DFT results

formula	case	functional	remark	result
Al-substituted InSb (F-43m, 3.12% Al occupancy on the In site, 4.5×10²⁰ cm⁻³)	neutral dopants in a periodic supercell, lattice constants fixed at the undoped r2SCAN+rVV10 values, without SOC	LAK on r2SCAN geometries	not checked against measurements	cell volume times rms matrix element of the dopant potential between conduction states separated by 0.83 Å⁻¹ and lying 0.74 eV from the band edge 31 eV Å³
4H-SiC (P63mc) at a substitutional Mn doping level of 7.6×10²⁰/cm³ (1.56% of Si lattice sites)	neutral impurity under periodic boundary conditions, cubic-like (k) site surrounded by 4 C, site-symmetry group 3m, cell held at the undoped r2SCAN lattice, without spin-orbit coupling	HSE06 on r2SCAN geometries	not checked against measurements; another form is close in energy, and other methods may prefer it	cell volume times rms matrix element of the dopant potential between conduction states separated by 1.18 Å⁻¹ and lying 0.00 eV from the band edge 28 eV Å³
F-43m phase of GaAs with Sb-for-As substitution at 6.25% of the As positions (doping level 1.4×10²¹ cm⁻³)	periodic charge-neutral doping, pristine r2SCAN lattice constants, SOC not included	HSE06 on r2SCAN geometries	not checked against measurements	cell volume times rms matrix element of the dopant potential between conduction states separated by 1.11 Å⁻¹ and lying 0.41 eV from the band edge 45 eV Å³
cadmium-doped P6₃mc ZnO with 1.39% substitution on the zinc sublattice (5.9×10²⁰ dopant atoms/cm³)	periodic charge-neutral doping, pristine r2SCAN lattice constants, SOC not included	LAK on r2SCAN geometries	not checked against measurements	cell volume times rms matrix element of the dopant potential between conduction states separated by 0.40 Å⁻¹ and lying 0.54 eV from the band edge 43 eV Å³
BP (F-43m) with C on 3.12% of the B sites (1.3×10²¹ cm⁻³)	periodic array of neutral dopants, at the undoped r2SCAN lattice, no spin-orbit coupling	LAK on r2SCAN geometries	not checked against measurements	cell volume times rms matrix element of the dopant potential between conduction states separated by 0.69 Å⁻¹ and lying 0.04 eV from the band edge 52 eV Å³
α-Ga2O3 in space group R-3c with Zr on 1.56% of its Ga sites, N(Zr) = 6.5×10²⁰ cm⁻³	periodic charge-neutral doping, pristine r2SCAN lattice constants, SOC not included	r²SCAN	not checked against measurements	cell volume times rms matrix element of the dopant potential between conduction states separated by 0.59 Å⁻¹ and lying 1.04 eV from the band edge 25 eV Å³
GaAlAs2 (P-4m2) containing 1.4×10²¹ Te atoms/cm³ in place of 6.25% of the As atoms	atomically ordered alloy, neutral dopants on a regular lattice, r2SCAN cell of the dopant-free crystal, SOC off	TASK on r2SCAN geometries	not checked against measurements	cell volume times rms matrix element of the dopant potential between conduction states separated by 1.11 Å⁻¹ and lying 0.00 eV from the band edge 15 eV Å³
InGaZnO4 in the R3m structure with 11.1% Y occupancy of the Zn positions (dopant density 1.4×10²¹ cm⁻³)	periodically doped crystal, Ga and Zn segregated by layer, neutral dopants, cell held at the pristine r2SCAN size and shape, no spin-orbit interaction	TASK on r2SCAN geometries	not checked against measurements	cell volume times rms matrix element of the dopant potential between conduction states separated by 0.73 Å⁻¹ and lying 1.51 eV from the band edge 14 eV Å³